Calculated properties

MgHfN2 (I41/amd)
functional: DFT-PBEsol
volume: 11 Å³/atom

rhombohedral MgSc2GeO6 (R3, No. 146)
functional: DFT (LDA)
volume: 10 Å³/atom

orthorhombic ordered Sc0.5In0.25Al0.25N (Cmmm, No. 65)
functional: DFT-PBEsol
volume: 11 Å³/atom

NiAs-type MgSe
functional: PBEsol+D4
volume: 20 Å³/atom